Simulation summary

LAK on r2SCAN geometries predicts that an O atom (neighbours Ga at 1.83 Å (which has 3 O), In at 2.15 Å (5 O), In at 2.17 Å (5 O); 2.78 Å from the defect) at an O vacancy (charge +1; the missing O was bonded to 2 Ga and 2 Zn; nearest metals Ga at 1.7 Å, Zn at 2.1 Å, Zn at 2.3 Å, Ga at 2.6 Å and Zn at 3.5 Å) in amorphous InGaZnO4 of low density (5.24 g/cm³) (remark: a learned potential made the glass; the structure isn't a minimum in HSE06; this form is never the stable one in HSE06) has a local s spin magnetization inside the PAW sphere of 0.007 electrons and a p-projected spin density integrated over the atomic PAW sphere of 0.056 electrons.
transition-state theory on rev-vdW-DF2//r2SCAN+rVV10 (no better than guessing on published processes) gives the initial uptake of dicarbonyl(cyclopentadienyl)(ethyl)ruthenium after the inhibitor acetic acid (100 Pa; a layer with a one-molecule gap in each cell wherever it stays, which leaves SiOCH with none) on bare Ru(0001) versus methylated amorphous SiO2 (a model of SiOCH), with 2.8 Si-CH3 and 1.4 OH per nm² (precursor at 10 Pa) (remark: this method missed its lab check on sticking probabilities; first steps on ideal surfaces, not a film's selectivity; one patch of a glass that a learned potential made; the slab may have a lower form; this approach missed its lab check on selectivity; uptake on Ru(0001) is rough) a base-10 logarithm of the uptake rate on Ru(0001) relative to SiOCH at 150 °C of -2.5, a base-10 logarithm of the uptake rate on Ru(0001) relative to SiOCH at 250 °C of -3.1 and a base-10 logarithm of the uptake rate on Ru(0001) relative to SiOCH at 350 °C of -3.2.
HISS gives interstitial Ir in wurtzite GaN in P63mc (net spin 1 μB at charge +2 and 0 μB at charge +1) (remark: one charge is never the lowest (negative U); such values missed their lab check) a vertical emission energy for radiative electron capture at charge state +2 of 2.07 eV, a vertical photoionisation energy for electron release from charge state +1 of 3.39 eV, an Eem^vert (h⁺ capture, initial q = +1) of 0.67 eV and a vertical absorption energy for exciting a valence band electron to the defect at charge +2 of 1.99 eV.
r2SCAN-D4/SMD//B3LYP-D4 predicts that SiO2 etching in water (cluster Si(OH)3-OSiH3, Si-O bond broken by 2 HF) (3 additional explicit water molecules, 1 M preassociated etchant, associative pathway) (remark: this method missed its lab check; in ωB97M-V/SMD it lies below a neighboring minimum, so is no barrier from that side) has a ΔG‡ for Si-O bond cleavage via TS3 measured from the separated reactants at 25 °C of 39.1 kJ mol⁻¹.
optB88-vdW//r2SCAN+rVV10 gives the reaction MoCl5 → MoCl5* (between the inhibitors) at a full inhibitor layer of butanethiol (bound by BuSH → C4H9S* + ½ H2; 5.7 per nm²), less one molecule per cell, on clean Ru(0001) (A = 1.57 nm² per cell) (remark: not checked against measurements; the inhibitors move aside, over an unknown barrier; the top may be a constrained point on the way into the layer) an ETS − E(separated reactants) of -1.60 eV.
rev-vdW-DF2//r2SCAN+rVV10 gives CF4 on hydroxylated anatase TiO2(001) with 4.7 terminal OH per nm² (molecularly adsorbed at 0.78 per nm²) (remark: not checked against measurements; the real surface's reconstruction is left out) a binding energy to the surface (negative if bound) of -0.18 eV.
transition-state theory on r2SCAN+rVV10 (no better than guessing on published processes) gives the initial uptake of bis(cyclopentadienyl)dihydridomolybdenum after the inhibitor bis(dimethylamino)dimethylsilane (100 Pa; a full layer wherever it stays) on bare Mo(110) vs. amorphous Si3N4 (4.3 nm⁻² NH2, 4.3 nm⁻² NH) (P_prec = 10 Pa) (remark: this method missed its lab check on sticking probabilities; first steps on ideal surfaces, not a film's selectivity; one patch of a glass that a learned potential made; the slab has a lower form; this approach missed its lab check on selectivity; uptake on Mo(110) is rough) a base-10 logarithm of the uptake rate on Mo(110) relative to Si3N4 at 150 °C of 8.8, a base-10 logarithm of the uptake rate on Mo(110) relative to Si3N4 at 250 °C of 7.2 and a base-10 logarithm of the uptake rate on Mo(110) relative to Si3N4 at 350 °C of 6.2.
r2SCAN-D4/SMD//B3LYP-D4 predicts that the aqueous cleavage of the Si-Si bond of Si(NH2)3-SiH3 (a cluster model of silicon-rich nitride) by HF (1 M etchant, 3 more waters treated explicitly, associative channel) (remark: this method missed its lab check) has a Gibbs energy change ΔG for forming the prereaction complex from the separated reactants at 25 °C of -2.0 kJ mol⁻¹, a ΔG of TS1 for Si-O bond formation at 25 °C with respect to the separate reactants of 21.1 kJ mol⁻¹, a ΔG(INT1, adduct) at 25 °C relative to separated reactants of -8.8 kJ mol⁻¹, a TS2 free energy vs. free reactants (2 H transfers, 25 °C) of 3.7 kJ mol⁻¹, a G(INT2, adduct) − G(separated reactants) at 25 °C of -13.2 kJ mol⁻¹ and a relative free energy of TS3 (2 H transfers, 25 °C, isolated reactants = 0) of -11.9 kJ mol⁻¹.